Calculated properties

crystal & space group & case & method & remark & result \\
\hline
gas-phase dissociation Ti(OMe)3(OSiMe3) → Ti(OMe)2(OSiMe3) + OCH3 & - & - & B2GP-PLYP-D3(BJ)//ωB97X-D3(BJ) & not checked against measurements & bond dissociation energy D_0 4.20 eV \\
monoclinic (P21/c) ZrO2 with Gd on 12.5% of the cation sites and compensating vacancies on 3.12% of the O sites & - & clamped to the polar phase's (001) plane at +2% biaxial strain, in its own lowest orientation, one quasi-random Zr28Gd4O62 cell & DFT (LDA) & not checked against measurements & εr^S (static, mean) 19.3; clamped out-of-plane static permittivity, with the long and twofold axes both in the film plane 21.4; one third of the trace of the optical dielectric tensor 5.12; lowest principal static κ at fixed strain 16.8; intermediate principal low-frequency dielectric constant at constant strain, ionic plus electronic 19.6; maximum principal static dielectric constant, strain-clamped 21.5 \\
3R-MoS2 & R3m & magnesium interstitial defect (Mg(i)) & DD-RSH-CAM & a lower state may be missing; a less sure level; may be too deep; a charge may not be stable; this method missed its lab check & (1+/2+) defect level below the bottom of the conduction band 0.36 eV; donor ionization energy (0/1+) 0.17 eV \\
the reactant complex of the gas-phase protolysis MoOCl2F2 + HF → MoOClF3 + HCl & - & singlet & PW6B95-D3(BJ)//ωB97X-D3(BJ) & not checked against measurements & relative enthalpy at 298 K (vs. separated reactants) -26.4 kJ/mol \\